Simulation summary

CdCoCsH$_{6}$ (No. 149), under 3 GPa by DFT (PBEsol) (remark: doubtful) → harmonic mean of the directional hole effective masses 7.779 m_e